DFT results

- orthorhombic MgSeO4 [Cmcm]: HSE06 theoretical least direct gap 5.43 eV
- orthorhombic Cu2SiTeS2 [Imm2]: r2SCAN+rVV10 energy of formation -0.39 eV/atom
- trigonal Hf2N [P-3m1], neutral missing N atom, N-rich: r2SCAN defect formation energy 4.11 eV
- cubic ZnBe3Te4(1 0 0) surface [P-43m]: the study of adsorption in HSE06+D4 (starting from r2SCAN+rVV10's structures) adsorption energy of CO by HSE06+D4 -0.71 eV
- monoclinic Zr2TiSnO8 [P2]: HSE06 theoretical least direct gap 4.68 eV
- tetragonal ZrZn2In(1 1 1) surface [P4/mmm]: RPBE adsorption energy of H by RPBE -0.47 eV, adsorption energy of NH2 by RPBE -0.68 eV, adsorption energy of H less that of NH2 by RPBE 0.20 eV
- orthorhombic Ti3WMo2B4(1 3 1) surface [Amm2]: r2SCAN surface energy 3.16 J/m2
- tetragonal Ca4In2N [I4_1/amd]: r2SCAN shear modulus 37 GPa, Young's modulus 88 GPa
- D03 Ta3W: revTPSS net moment 0.00 μB/atom
- hexagonal Nb2Co12P7 [P-6]: r2SCAN density 7.85 g/cm³, energy above competing phases -15 meV/atom, cohesive energy 5.04 eV/atom, states at Fermi level 0.37 per eV per atom
- trigonal Mg2In2Se5 [P-3m1]: r2SCAN+rVV10 theoretical band gap of a free layer 1.38 eV
- orthorhombic CaMgGeO4 [Pnma], neutral missing Mg atom: r2SCAN change of the net moment by a vacancy 2 μB
- orthorhombic BeGeN2 [Pca2_1]: r2SCAN volume 9.3 Å³/atom
- tetragonal Zr4ZnGa10Al [P4mm], face: (0 0 1): PBEsol mean surface energy of the equilibrium shape 1.41 J/m², flatness of the equilibrium shape 1.07, elongation of the equilibrium shape 1, sphericity of the equilibrium shape 0.94, formation energy of a 5 nm particle -0.338 eV per atom, share of the equilibrium shape on {001} 13.2 %
- hexagonal Ti5Sn3 [P6_3/mcm]: LDA energy of formation -0.42 eV/atom
- orthorhombic RhGeTe [Pbca]: the study of doping limits (r2SCAN, against HSE06's band edges) n-type doping limit below the conduction-band bottom -0.70 eV, p-type doping limit above the valence-band top -0.13 eV
- hexagonal Na2CO3 [P6_3/mmc]: r2SCAN+rVV10 energy of formation -1.89 eV/atom; vs experimental value: Na2CO3 (α): formation enthalpy = -1130.7 kJ/mol (298 K)
- Tb2CuAl [P4/mmm]: r2SCAN density 7.66 g/cm³, energy above competing phases 34 meV/atom, states at Fermi level 0.66 per eV per atom
- monoclinic ordered PbZr0.125Ti1.875O6 [Cm]: B3LYP theoretical band gap 2.47 eV
- ScP3O9 [P-1]: PBE0 band gap by PBE0 8.34 eV
- kesterite-type Cu2MgSnS4: r2SCAN volume 20.6 Å³/atom
- Ho5Rh2O12 [C2/m]: r2SCAN bulk modulus 172 GPa
- pyrochlore In2Ir2O7: r2SCAN bulk modulus 217 GPa
- tetragonal ScHfSb [P4/nmm]: r2SCAN mean surface energy of the equilibrium shape 1.14 J/m², share of the equilibrium shape on its main form of face 35 %, flatness of the equilibrium shape 1.5, elongation of the equilibrium shape 1, sphericity of the equilibrium shape 0.90, formation energy of a 5 nm particle -0.538 eV per atom
- rhombohedral PbGeF6 [R-3]: PBE0 net moment 0.00 μB/atom
- trigonal Fe3Al2Ge(10-12) surface [P-3m1], slab: large: r2SCAN adsorption energy of H by r2SCAN -0.606 eV
- Sr23Hf4TiO32 [Cmmm]: r2SCAN0 (remark: the magnetic order is undecided) largest atomic moment 1.46 μB, magnetisation 0.02 T
- monoclinic Cu3In2GaSe6 [C2], Pt substitutional on Cu: the study of a defect (r2SCAN, against HSE06's band edges) defect's formation energy in mid-gap, under the growth that favours it 1.71 eV
- monoclinic Zn8PdSc15O32 [C2/m]: HSE06 volume 11.9 Å³/atom
- Y2GeAs [Cmcm], (010) surface: r2SCAN+rVV10 work function 3.90 eV
- cubic IrGe32Si31(2 1 0) surface [P-43m]: r2SCAN surface energy 1.36 J/m2
- triclinic CdC2O2N2H6I2 [P-1], In substitutional on Cd: the study of a defect in HSE06 (with r2SCAN+rVV10's lattice and size correction) defect's acceptor level by HSE06, above the valence-band top 2.28 eV, defect's deepest level by HSE06, from the nearer band edge 1.87 eV, dopant donor level below the conduction-band bottom, by HSE06 1.87 eV